Computed values

Calculations on Rb4CuPBr3 (P-6m2) (at 2 GPa) with GGA-PBE yield a volume per atom of 37 A^3/atom. Calculations on the bismuth ruthenium iron oxide Bi₂RuFeO₆ (Pmm2) with GGA-PBEsol (remark: doubtful) yield a volume per atom of 13 A^3/atom.